Q: What does r²SCAN+SOC give for a (110)-oriented surface of ScZrRuIn [P4mm] (9.1 Å thick film)?
A: The work function φ is 4.07 eV.

Q: What does DFT-PBEsol give for Cd3HgO4 [Pmn21]?
A: The cell volume per atom is 16.4 A^3/atom.

Q: What does DFT (r2SCAN) give for Ta2RuPt [I4/mmm]?
A: The cell volume per atom is 15.9 A^3/atom.

Task: estimate the PBEsol+DMFT result for Mo4S3SeTe4 [P3m1].
Answer: maximum PM-phase persistent d-shell moment 0.095 Bohr magnetons and highest instantaneous on-site magnetic moment of the d electrons 1.771 Bohr magnetons

Task: estimate the r²SCAN+rVV10 result for the (101) surface of Ta4Ir5Zn [P4/mmm] (11.4 Å film).
Answer: work function φ 4.40 eV

Q: What does MS0 give for the point defect Cr_{Mo} (next to 6 Se) in NbMo3Se4Te4 [P3m1] (1-in-9 replacement) (remark: doubtful: the cells may be in different spin or electronic states, so their differences needn't come from the stated change)?
A: The N(E) within ~0.4 eV of EF is 0.295 states/eV per atom, the spin polarisation near the Fermi level is -4.59 % and the net spin magnetisation per cell is 2.456 Bohr magnetons.

Q: What does PET-OMat-S (machine-learned potential) give for the (100) surface of MgMnP [P4/nmm] (9.3 Å film)?
A: The surface energy γ is 1.19 J m-2.

Task: estimate the DFT (r2SCAN) result for a (100)-oriented surface of HfNi2B2 [I4/mmm] (6.8 Å thick film).
Answer: theoretical band gap 0.00 eV

Q: What does r²SCAN+SOC give for Sr6LiMgPd6 [C2/m]?
A: The N(E) within ~0.4 eV of EF is 0.409 states/eV per atom.

Task: estimate the optPBE-vdW result for Rh3Al2Pt22 [P1] (far pair).
Answer: N(E) within ~0.4 eV of EF 1.220 states/eV per atom

Task: estimate the DFT-PBEsol result for the point defect P_{As}[0] (site 1 of 3) in Al7P2As5 [Imm2] (relative to the pure elements, supercell of 28 atoms).
Answer: formation energy -0.27 eV

Q: What does hybrid DFT (HSE06) give for the point defect Va_{Al}[0] (4-fold site) in Ba2MgAl3Ge4 [P-4m2] (relative to the pure elements, supercell of 30 atoms) (remark: doubtful: it includes the strain energy of another functional's geometry)?
A: The formation energy is -0.39 eV.

Q: What does hybrid DFT (HSE06) give for Au substituting for Cu (11-fold site) in BaCu8P4 [P-1] (1 in 16)?
A: The N(E) within ~0.4 eV of EF is 0.240 states/eV per atom.

Task: estimate the hybrid DFT (HSE06) result for a (101)-oriented surface of Mg2Pt4Pd2B [I4/mmm] (9.3 Å thick film) (remark: doubtful).
Answer: N(E) within ~0.2 eV of EF 0.345 states/eV per atom

Task: estimate the DFT-PBEsol result for AuCu2AlS4 [I-42m].
Answer: N(E) within ~0.4 eV of EF 0.585 states/eV per atom

Q: What does r²SCAN+rVV10 give for the point defect Pb_{In} in a sheet of InSbSe3 (25% Pb doping) (remark: doubtful: the moment doesn't fit the electron count, so bands are partly filled on this k-mesh)?
A: The net spin magnetisation per cell is 0.778 Bohr magnetons and the max. atomic spin moment ms is 0.094 Bohr magnetons.